Simulation summary

compound  functional  energy offset of the lowest satellite valley (X or L) [eV]
Ga3InAs4 at +1.4% strain  HSE with spin-orbit coupling, exact exchange interpolated by composition  0.588